ωB97M-V//r2SCAN+rVV10 predicts that SiH2(NEt2)2 adsorbed on α-cristobalite SiO2(101) with 4.9 Si-CH3 per nm² (molecular adsorbate, areal density 0.61 nm⁻²) (remark: not checked against measurements) has an E_ads (negative for stable adsorption) of -0.68 eV.